Crystal	Space group	System	Method	Remark	Result
aqueous cleavage of the Si-O bond of SiF2-O in the ring SiF2O(SiH2O) (a cluster model of strained SiO2) by F⁻	-	3 additional explicit water molecules, 1 M etchant, associative mechanism	ωB97M-V/C-PCM//B3LYP-D4	this method missed its lab check; rough, as its top isn't a saddle	activation free energy at 25 °C (largest rise from the reactants or any earlier minimum) 43.8 kJ mol⁻¹; log10 of the pseudo-first-order Eyring rate constant per bond in s⁻¹ at 25 °C and 1 mol/L etchant 5.1
third transition state in the aqueous cleavage of the Si-N bond of Si(NH2)3-N(SiH3)2 (a cluster model of silicon nitride) by water (helped by NH4⁺)	-	3 further explicit waters, etchant at 1 mol/L, associative path; at this point: Si-O forms	B3LYP-D4/C-PCM	-	length of the Si–N bond to the leaving group 1.779 Å; unsigned wavenumber of the imaginary mode 105 cm⁻¹; r(Si–O, forming) 2.356 Å; angle between the incoming and leaving groups at the reaction center 174 deg
polar orthorhombic hafnium dioxide	Pca2_1	point defect Si(Hf), charge -1, spin 1/2, about C1 symmetry, nucleus: Hf with 7 O at 2.10 to 2.25 Å, 3.28 Å from the atom with the most spin	r2SCAN on HSE06 geometries	the electron may be partly the host's own	spin density integrated over the atom's Voronoi cell 0.008 electrons
reaction Rh(SiH3)(CO)(g) + e⁻ → Rh(CO)(g) + SiH3⁻(g)	-	-	ωB97M-V//ωB97X-D3(BJ)	not checked against measurements; unsure, as CCSD(T) disagrees	0 K thermochemical threshold energy 1.25 eV
a-InGaZnO4 model prepared by cooling at 3 K/ps	-	O atom (bonded to 1 In, 1 Ga and 2 Zn at 1.92 to 2.13 Å), sample 7, generated by quenching, no defect introduced	r2SCAN	such values missed their lab check; a learned potential made the glass	electric quadrupole coupling constant C_Q of the O-17 nucleus -2.18 MHz; EFG asymmetry parameter η 0.88
atomic O on the Ru/Si-terminated CsCl-type RuSi(110) surface	-	O at its most stable site, 1.4 atoms/nm²	rev-vdW-DF2	-	lowest of the three vibrational frequencies of O (host atoms fixed) 289 cm⁻¹; frequency ν of the second stiffest of the three localized O modes with the host held fixed 305 cm⁻¹; vibrational wavenumber of O in the frozen host (highest of its three modes) 661 cm⁻¹
one Sb atom on free-standing monolayer 1H-MoSe2 with one Mo vacancy	-	where it lands	r2SCAN+rVV10	-	QB(Sb) 0.86 e; Hirshfeld spin moment of Sb 0.06 μ_B; N↑ − N↓ 3 μ_B; shortest Sb-Se distance 2.55 Å
trinickel boride	Pnma	-	RPBE//rev-vdW-DF2	not checked against measurements	Gibbs formation energy at 200 °C, harmonic phonons -0.265 eV/atom; Gibbs formation energy at 300 °C, harmonic phonons -0.267 eV/atom; Gibbs formation energy at 400 °C, harmonic phonons -0.269 eV/atom
the sublimation 1/2 Y2(C2H12B2N)6(s) → YB6C6H36N3(g) (C2H12B2N has SMILES [BH3-][N+]([BH3-])(C)C)	-	molecular crystal, space group Pna21, 4 formula units per primitive cell	PBE0-D4//rev-vdW-DF2	the same calculation in rev-vdW-DF2 missed its lab check on differences between like compounds	ΔE_sub (static, no vibrations) 185.6 kJ mol⁻¹; Δ_subH at 298 K (approximated by static Δ_subE − 2RT) 180.6 kJ mol⁻¹
tungsten carbide	P-6m2	free-standing (11-20) slab, 1.75 nm thick,, d = 12 ML, current parallel to [1-100], T = 300 K	PBEsol + non-self-consistent spin-orbit coupling on rescaled r2SCAN geometries	not checked against measurements; functionals differ widely on its moments	ballistic electrical conductance per unit width with a rigid -0.2 eV shift of the Fermi level 6.30 G₀/nm; ballistic electrical conductance per unit width with a rigid -0.1 eV shift of the Fermi level 5.96 G₀/nm; ballistic electrical conductance per unit width with a rigid +0.1 eV shift of the Fermi level 6.47 G₀/nm; ballistic electrical conductance per unit width with a rigid +0.2 eV shift of the Fermi level 6.60 G₀/nm
gas-phase dissociative ionization e⁻ + Zr(CF3)(OMe)3 → Zr(OMe)3⁺ + CF3 + 2 e⁻	-	-	PBE0-D3(BJ)//ωB97X-D3(BJ)	not checked against measurements	0 K thermochemical threshold energy 8.95 eV
amorphous Ga-Zn-O with Ga:Zn = 1:5	-	O atom (neighbours Zn at 1.94 Å (which has 3 O), Zn at 2.01 Å (5 O), Zn at 2.01 Å (4 O), Zn at 2.06 Å (4 O); 2.79 Å from the defect) at an O vacancy (charge +1; the missing O was bonded to 4 Zn; nearest metals Zn at 1.8 Å, Zn at 1.9 Å, Zn at 2.4 Å, Zn at 3.0 Å and Zn at 3.1 Å)	r2SCAN	a learned potential made the glass; this form is never the stable one in HSE06	atomic s spin population ρs in the PAW sphere 0.004 electrons; p-projected spin density integrated over the atomic PAW sphere 0.046 electrons
Ge-H bond cleavage in Ge(GeH3)2(SiH3)-H (SiGe cluster model) by aqueous HF	-	3 extra explicit H2O, [etchant] = 1 M, direct route, no adduct	PBE0-D3(BJ)/SMD//B3LYP-D4	this method missed its lab check	relative Gibbs energy of the pre-reactive complex (25 °C, separated reactants as zero) 26.9 kJ mol⁻¹; G(TS) − ΣG(isolated reactants) at 25 °C for Ge–F formation and Ge–H scission with H transfer 143.8 kJ mol⁻¹; G(product complex) − G(separated reactants) at 25 °C 33.5 kJ mol⁻¹
isolated Ir adatom on strained Cu(110) (in-plane εxx = εyy = −3%)	-	-	PBEsol	the same calculation in r2SCAN+rVV10 missed its lab check on metal adatoms; the adatom is metastable, as it's lower once it enters or rearranges the surface; the adatom is partly embedded, or the surface buckles under it	adsorption energy relative to the free atom (negative = bound) -6.567 eV
the gas-phase reaction Ge(iPr)Cl3 → GeHCl3 + propene	-	-	transition-state theory on ωB97M(2)//PBE0-D3(BJ)	not checked against measurements	log10 of the first-order rate coefficient at the high-pressure limit, in s⁻¹, at 200 °C -27.7; log10 of the first-order rate coefficient at the high-pressure limit, in s⁻¹, at 300 °C -20.6; log10 of the first-order rate coefficient at the high-pressure limit, in s⁻¹, at 400 °C -15.5
BaIr2In9	P6/mmm	relaxed using the r2SCAN functional	HSE06 + Boltzmann transport with a constant mean free path	not checked against measurements	transverse orbital magnetoresistance ratio averaged over three axes for field times mean free path of 100 T nm 1.1 %; transverse orbital magnetoresistance ratio averaged over three axes for field times mean free path of 1000 T nm 40 %; orbital LMR at B × MFP = 100 T nm (mean of three axes) 0.49 %; orbital LMR at B × MFP = 1000 T nm (mean of three axes) 16 %
lanthanum-doped Hf0.5Zr0.5O2, antipolar orthorhombic phase (Pbca), 6.25% of cation sites doped, 1.56% of oxygen sites vacant as compensation	-	coherent with the (001) plane of the polar phase at +2% biaxial strain, in its own most stable orientation, one SQS supercell (Hf15Zr15La2O63)	r2SCAN	not checked against measurements	calculated bandgap energy (counting any defect levels) 4.21 eV
zincblende zinc telluride	-	point defect Ti(Zn)	r2SCAN+rVV10 with HSE06 band edges	spin-orbit coupling matters here, and is left out; less sure for a partly filled d or f shell; a charge may not be stable; this method missed its lab check	transition level ε(+2/+1) measured from the VBM 0.18 eV; transition level ε(+2/+1) measured down from the CBM 2.14 eV; transition level ε(0/−1) measured from the VBM 2.32 eV; transition level ε(0/−1) measured down from the CBM 0.00 eV
polar orthorhombic (Pca21) Hf0.5Zr0.5O2 with In on 12.5% of the cation sites and compensating vacancies on 3.12% of the O sites	-	stress-free, one quasi-random Hf14Zr14In4O62 cell, uniform polarization reversal with the polar and spacer layers swapping roles	LDA	not checked against measurements	energy barrier to polarisation reversal, ΔEb 44.9 meV per formula unit; energy of the switched state referenced to the as-built state, dopants staying on the same sites 36.4 meV per formula unit; spontaneous polarisation along c, taken as half the switched charge 41.5 μC/cm2
wurtzite zinc(II) oxide	P6_3mc	point defect Al(Zn), charge state +1, free-carrier scattering neglected, defect concentration 1 × 10²⁰ cm⁻³, directionally averaged	r2SCAN + T-matrix and Boltzmann transport	this method missed its lab check on dopants that give free carriers; the defect's scattering is probably a little low	lattice thermal conductivity at 300 K with defect scattering from force-constant changes only 41.9 W/mK
clean W(110)	-	C atom (in C2H5Al; bonded to 3 H and C) of reacted AlEt3 (split into C2H5Al (on W) and 2 × C2H5 (on W)), adsorbate coverage of 0.88 per nm²	r2SCAN on r2SCAN+rVV10 geometries	other products may be lower; the hole is probably overscreened in this small cell; a charge-transfer final state, so the main line may lie higher	q_Bader(C) with the core hole (hole charge included) -1.12 e; core-hole-induced increase in the adsorbate's Bader electron count (overestimates CT) 0.80
OH precursor or reactant on an unpassivated cubic TaN (100) surface, distorted	-	molecular adsorption, coverage 0.65 nm⁻²	rev-vdW-DF2	the same calculation in r2SCAN+rVV10 missed its lab check; the thin slab distorts; the surface is metastable, as it has a lower form	Ead (negative values indicate attraction to the surface) -4.59 eV
the gas-phase dissociative electron attachment e⁻ + Ni(PF3)3 → Ni(PF3)2⁻ + PF3	-	-	ωB97M-V//ωB97X-D3(BJ)	not checked against measurements; the double hybrid and the other functionals disagree	0 K thermochemical threshold energy 0.62 eV
a-SiO2 with F at an areal density of 4.1 × 10¹⁴ cm⁻²	-	etch step (*O)2SiF2 + HCl(g) → (*O)SiClF2 + *OH (HCl breaking the Si-O back bond), Si center, neighbors before reaction F (1.56 Å), F (1.58 Å), O (1.60 Å) and O (1.61 Å), scission of the 1.61 Å bond, 1.45 nm² cell	HSE06-D3(BJ)//r2SCAN+rVV10	one edge is a state of the slab's back; one patch of a glass that a learned potential made; one site of one small amorphous model; the surface is metastable, as it has a lower form	calculated band gap of the thin slab before the reaction step, including surface states 7.63 eV; highest occupied orbital energy of the initial slab on the absolute vacuum scale -9.82 eV; E_LUMO (slab, before reaction, vs. vacuum) -2.19 eV; calculated thin-slab band gap including surface states at the transition state 6.65 eV; calculated thin-slab energy gap with the products still on the surface, taking surface states into account 7.63 eV
the gas-phase protolysis IrCp(CO)2 + HI → IrI(CO)2 + CpH	-	-	ωB97X-D3(BJ)	-	reacting Ir-C bond length in reactant 1 2.24 Å; Ir–C Mayer bond order in the first reactant (reacting bond) 1.81; net charge on the Ir atom in reactant 1 by Hirshfeld partitioning 0.04 e; separation between the H and I atoms of the second reactant's reacting bond 1.61 Å; Mayer bond order in reactant 2 of the H–I bond involved in the reaction 0.99
adlayer of atomic Sc on Sc/Si-terminated ScSi(010) (axes c < a < b)	-	periodic surface cell of 1.16 square nanometres	RPBE//rev-vdW-DF2	not checked against measurements; lies above a mixture of thinner and denser layers in rev-vdW-DF2; the program warned about an electronic state	E_f per adsorbate at 5.2 nm⁻² (average, referenced to bulk Sc) 0.43 eV; E_f per adsorbate at 7.7 nm⁻² (average, referenced to bulk Sc) 0.26 eV
gas-phase reaction TiHBr3 → TiBr2 + HBr	-	-	transition-state theory on PBE0-D3(BJ)	not checked against measurements; the saddle lies below the separated products; the functionals disagree widely; the products need a change of spin	log10 of the first-order rate coefficient at the high-pressure limit, in s⁻¹, at 200 °C -7.7; log10 of the first-order rate coefficient at the high-pressure limit, in s⁻¹, at 300 °C -3.8; log10 of the first-order rate coefficient at the high-pressure limit, in s⁻¹, at 400 °C -1.1
β-Si3N4(0001) surface bearing 6.0 OH and 6.0 NH per square nanometer	-	ordered monolayer of the silanetriol C10H7F17O3Si (O-H* + R-Si(OH)3 → O-Si(OH)2R* + H2O, R = 1H,1H,2H,2H-perfluorodecyl), 2 molecules/nm², 1 per cell	optB88-vdW on rev-vdW-DF2 geometries	not checked against measurements; the silanes aren't cross-linked	monolayer formation energy per molecule from the uncoated substrate and the vapor (negative values favorable) -1.75 eV
Ni_Pd in free-standing monolayer penta-PdS2	-	-	r2SCAN+rVV10 with spin–orbit coupling	such values missed their lab check	transition level ε(0/−1) measured from the VBM 1.83 eV; transition level ε(0/−1) measured down from the CBM -0.41 eV; CTL (0/-1) w.r.t. vacuum -3.92 eV
wurtzite gallium(III) nitride	P6_3mc	point defect Sb(Ga), total magnetization (μB): 1 for q = +1, 0 for q = 0	r2SCAN	such energies were too low in their lab check	vertical absorption energy for exciting an electron from the defect at charge 0 to the conduction band 1.42 eV; vertical luminescence energy for valence-band hole capture, initial defect charge 0 0.94 eV
Al(acac)I2* → Al(acac)I* + I* on the Al/Co-terminated CoAl(110) surface	-	acac: acetylacetonate	harmonic transition-state theory on optB88-vdW//rev-vdW-DF2	the same calculation in rev-vdW-DF2 missed its lab check on barriers; a pose with a barely broken bond is lower; the barrier may be far too high, as the path may not begin at the reactant's lowest pose	log10 of the reverse reaction rate per site in s⁻¹ at unit coverages and 300 °C 1.9
La2Rh2In	P4/mbm	relaxed using the r2SCAN functional	HSE06	-	average Fermi velocity 4.60 ×10⁵ m/s